[RPBE//rev-vdW-DF2] adsorbed H atom on the Si-terminated (011) surface of PtSi (cell axes b < a < c) carrying 7.6 preadsorbed Pt per nm², lateral cell area: 1.58 nm² (remark: the same calculation in rev-vdW-DF2 missed its lab check on clean surfaces; the surface itself rearranges; the layer rearranges into a lower form than its reference): formation energy E_f with respect to gaseous H2 = -0.52 eV, change in adsorbate binding energy from the clean surface (positive = weakened, negative = strengthened) = 0.07 eV